Simulation summary

* triclinic LiMg3Mn2Te6 (space group P1): DFT-r2SCAN calculated band gap 0.00 eV
* rhombohedral BaHfP2 (space group R-3m): DFT-HSE06 calculated band gap 0.00 eV
* ScSeI (space group Pmmn): DFT-HSE06 calculated band gap 2.27 eV
* hexagonal AgMg5 (space group P-62m), spin-restricted: DFT-r2SCAN calculated band gap 0.00 eV